DFT results

According to hybrid DFT (HSE06), Cu₅Co₂Ni₅ in #12 has a calculated band gap of 0.00 eV.
According to hybrid DFT (HSE06), Pd₆AgAuZn₄ in #139 has a calculated band gap of 0.00 eV.
At the HISS level, HfTi2Ga4 in Immm (at 8 GPa) shows an average volume per atom of 15.4 Å³ per atom.
According to TM, Al₂SnS in #122 has a conduction-band effective mass of 0.31 m₀.
According to AM05, A15 Cr₃Ir has a density of states within about 0.2 eV of the Fermi energy of 1.442 states/eV per atom.
At the hybrid DFT (HSE06) level, Cd3Zn2Se2Te3 in R3m shows a calculated band gap of 1.22 eV.
At the WC level, MgCd₂Te₃ in #156 shows a conduction-band effective mass of 0.09 m₀.
According to r²SCAN+D3(BJ), Hf₂ZrNbS₈ in #156 (-1.6% uniaxial strain parallel to [11̄00]) has a density of states within about 0.4 eV of the Fermi energy of 0.211 states/eV per atom, a ΔE vs. the undeformed cell of 2.635 meV/atom and a σ_uniaxial (tensile > 0) of -2.358 GPa.
At the DD-r²SCANH level, Ba4YAsO8 in Cmmm shows a calculated minimum vertical band gap of 5.754 eV.
According to hybrid DFT (HSE06), PtCd₄ in #68 (constrained to the PtSn₄ lattice) has a calculated band gap of 0.00 eV.
According to DFT (r2SCAN), YMn₃Ga₉ in #12 (remark: doubtful) has an average volume per atom of 16.1 Å³ per atom.
According to HSE12s, Hf4TiMo in Amm2 (at 4 GPa) has a density of states within about 0.2 eV of the Fermi energy of 0.784 states/eV per atom.
At the HSE06+D3(BJ) level, C₂H₁₂F₆N₆Ti in #12 (at a pressure of 8 GPa) shows a calculated minimum vertical band gap of 4.316 eV.
At the DFT (PBEsol) level, Mn₅Ga₂Pb in #119 (remark: not the ground state) shows a density of states within about 0.4 eV of the Fermi energy of 1.008 states/eV per atom and a highest spin magnetic moment among all atomic sites of 2.983 μB.
According to DFT (PBEsol), Ti₂NiAl₃ in #166 has an average volume per atom of 14.6 Å³ per atom.
At the DFT (LDA) level, ordered CdSn₀.₅Ge₀.₅As₂ in #121 shows a density of states within about 0.2 eV of the Fermi energy of 0.120 states/eV per atom.